Simulation summary

LuRbOS in No. 160, I dopant on a S site, 1 in every 7 substituted by PBE → cell length a 3.705 Å, ⟨d⟩ from the doped site to its 3 NNs 3.046 Å
MgSn2GeO4 in Pm, sheet, 1 layer by rVV10 → calculated minimum direct band gap 2.437 eV
perovskite calcium titanium trioxide in No. 62, (001) facet, film thickness 10.7 Å by PBE → electron affinity χ 3.33 eV
YSc2AlN4 in P2, neutral Y vacancy (site 1 of 2), 32-atom cell, from the pure elements by r2SCAN (remark: doubtful: it includes the strain energy of another functional's geometry) → defect formation enthalpy ΔHf 9.09 eV
NbVO4 in No. 113, (100) facet, film thickness 7.0 Å by PBEsol → surface energy σ 1.08 J m-2
W3S4Se2 in No. 156, neutral missing S atom (site 1 of 4), 36-atom simulation cell, with respect to the elemental phases by PBE+D3(BJ) → defect formation enthalpy ΔHf 3.56 eV
ordered ReSi0.5Ge0.5 in No. 4, (100) facet, film thickness 9.6 Å by r2SCAN → DOS within ~0.2 eV of EF 0.612 states/eV per atom
CdInGaSe4 in I-4 by PBE → hole effective mass (harmonic mean over directions) 0.300 m0, Hill shear modulus 16.53 GPa, aggregate Young's modulus Y (VRH) 41.45 GPa, C11 41.36 GPa, C12 21.67 GPa, C13 21.02 GPa
TiSiC2 in No. 156, Al dopant on a Si site (site 1 of 2), 1 in every 8 substituted by LDA (remark: doubtful: the moment doesn't fit the electron count, so bands are partly filled on this k-mesh) → total spin moment per cell 0.602 μB, maximum local spin moment 0.082 μB
ordered Hf0.25Zr0.75O2 in No. 121, neutral missing O atom (next to 2 Zr), 24-atom simulation cell, with respect to the elemental phases by PBE → defect formation enthalpy ΔHf 5.81 eV
ordered Sn0.375Ge0.625 in No. 26, As dopant on a Ge site (site 4 of 5), 5% As-doped by PBEsol → DOS within ~0.4 eV of EF 0.139 states/eV per atom
ordered GaP0.8As0.2 in No. 8, Sn dopant on a Ga site (site 2 of 5), 1 in every 15 substituted by rSCAN (remark: doubtful: it includes the strain energy of another functional's geometry) → substitutional energy 2.09 eV
Hf2N2O in No. 139 by SevenNet-l3i5+D3(BJ) (machine-learned potential) → heat of formation -2.27 eV per atom
CoFe in Pm-3m, (110) surface, 7.8 Å film by LDA → DOS within ~0.2 eV of EF 0.832 states/eV per atom, spin polarization near the Fermi level -50.44 %, maximum local spin moment 2.682 μB
AgP2VSe6 in No. 5, 2D form, 2L by PBE+D3(BJ) → VBM depth below vacuum 5.05 eV
Ni2CoFe3 in No. 12 by PBE → shortest interatomic distance 2.493 Å
BiAu2InSb2 in No. 160 by PET-OMat-S (machine-learned potential) → C44 4.23 GPa
Zr2Si in I4/mcm, As substituting for Si, 1 in 8 by PBE → DOS within ~0.4 eV of EF 0.529 states/eV per atom
PbSnSeTe in No. 129 by LDA → heat of formation -0.44 eV per atom
CoYSrO4 in No. 107 by PBEsol → DOS within ~0.4 eV of EF 0.273 states/eV per atom
AlGa2As3 in No. 8, neutral missing Ga atom (site 1 of 2), -1.6% biaxial strain in the (10-10) plane (cubic {211}), 24-atom supercell, referenced to the pure elements by MACE-MPA-0 (machine-learned potential) → defect formation enthalpy ΔHf 2.56 eV
Sc4YN5 in No. 87 by MACE-MPA-0 (machine-learned potential) → C44 156.9 GPa, Poisson's ratio (Hill) 0.175, polycrystalline longitudinal elastic wave velocity vl 9.016 km/s, shear sound speed (polycrystalline) 5.658 km/s, Debye temperature ΘD from the average sound velocity 804.7 K
zincblende cadmium(II) sulfide in No. 216, (110) facet, film thickness 14.5 Å by PBE → VBM depth below vacuum 5.98 eV [lab value: CdS (phase not stated): ionisation energy 6.7 eV (single crystal, (110) face, 1x1 surface)]
stishovite (silicon(IV) oxide), neutral missing O atom, 24-site supercell, μ_Si at the Si-rich limit by PBE+D4 → defect formation enthalpy ΔHf 2.43 eV
MoNbTe4 in P-6m2, neutral Te vacancy (next to 3 Nb), 24-atom cell, from the pure elements by MACE-MPA-0 (machine-learned potential) (remark: doubtful: it includes the strain energy of another functional's geometry) → defect formation enthalpy ΔHf 2.36 eV
PdSeS in No. 29 by PBEsol (remark: without LO-TO splitting) → top zone-centre optical mode 372 cm-1
AlTa3Si2C5 in No. 8 by PBEsol → density 9.735 g/cm3, mean distance to the closest neighbouring atom 1.966 Å, cell length a 4.573 Å, length of lattice vector b 10.03 Å, c 5.516 Å, conventional-cell β 112.3 °
ZnBiHf in No. 123 by r2SCAN → DOS within ~0.2 eV of EF 0.570 states/eV per atom
MgV2O6 in C2/m, neutral V vacancy, 27-atom cell by PBEsol → total spin moment per cell 1 μB, maximum local spin moment 0.537 μB
CdI2-type MgI2 in P-3m1, sheet, 1 layer by LDA → VBM depth below vacuum 6.48 eV
ordered Mg0.75Cd0.25S in No. 160, neutral native S interstitial, 32-atom supercell at -1.5% (111) epitaxial strain by LDA → calculated maximum gap around the Fermi energy 2.061 eV, calculated E_gap (HOMO-LUMO) 2.061 eV
MoWS2Se2 in No. 8 by PET-OMat-S+D3(BJ) (machine-learned potential) → heat of formation -0.81 eV per atom